vapor-phase BCl3 addition to OsO4 producing OsO3(BCl2O)Cl was studied in ωB97X-D3(BJ), where its Hirshfeld charge on the Os in the first reactant equals 0.97 e, its B-Cl distance (reacting bond in the second reactant) equals 1.74 Å, its B-Cl Mayer bond order (reacting bond in the second reactant) equals 1.33 and its Hirshfeld charge on the B in the second reactant equals 0.16 e.